Within rev-vdW-DF2, solid Si6O7Cl10 (SMILES Cl[Si]1(Cl)O[Si](Cl)(Cl)O[Si]2(Cl)O[Si](Cl)(Cl)O[Si](Cl)(Cl)O[Si](Cl)(O1)O2) (molecular crystal, space group P21/m, 2 formula units per primitive cell) is found to have a mean distance between bonded silicon and chlorine atoms of 2.031 Å, a mean distance between bonded silicon and oxygen atoms of 1.623 Å, a shortest intermolecular Cl···Si distance of 3.82 Å, a shortest intermolecular Cl···Cl distance of 3.54 Å and a shortest intermolecular Cl···O distance of 3.51 Å.
solid C3H9Cl3N2Si (SMILES CN(C)N(C)[Si](Cl)(Cl)Cl) (P21/c molecular crystal with 4 formula units in the primitive unit cell) was studied in rev-vdW-DF2, where its mean distance between bonded silicon and chlorine atoms equals 2.061 Å, its mean distance between bonded silicon and nitrogen atoms equals 1.682 Å, its shortest intermolecular Cl···H distance equals 2.84 Å, its shortest intermolecular Cl···Cl distance equals 3.49 Å and its shortest intermolecular N···H distance equals 2.73 Å.
Within rev-vdW-DF2, solid Si6Cl12 (SMILES Cl[Si]1(Cl)[Si](Cl)(Cl)[Si](Cl)(Cl)[Si](Cl)(Cl)[Si](Cl)(Cl)[Si]1(Cl)Cl) (C2/c molecular crystal with 2 formula units in the primitive unit cell) is found to have a mean distance between bonded silicon and chlorine atoms of 2.061 Å, a mean Si-Si bond length of 2.363 Å, a shortest intermolecular Cl···Cl distance of 3.47 Å and a shortest intermolecular Cl···Si distance of 4.32 Å.